*O3 → *O2 + *O on CH2CHCHCH2*-precovered Ru(0001), 2.0 CH2CHCHCH2* nm⁻², cell cross-section 1.02 nm^2 | rev-vdW-DF2 (remark: this method missed its lab check on clean surfaces' barriers; no saddle, as the path falls straight to the products; a reactant or product has no intact minimum; further bonds break past the saddle) | maximum energy along the proposed reaction path, relative to the gas-phase reactant: -3.72 eV
SiH2I2* dissociating to SiH2I* + I* on Ni/Si-terminated NiSi(111) at 1.9 acac/nm², 1.54 nm² cell, acac: acetylacetonate | r2SCAN+rVV10//rev-vdW-DF2 (remark: the same calculation in rev-vdW-DF2 missed its lab check on clean surfaces' barriers; any barrier to entering the layer is left out; no saddle was found on the path) | maximum energy along the proposed reaction path, relative to the gas-phase reactant: -0.56 eV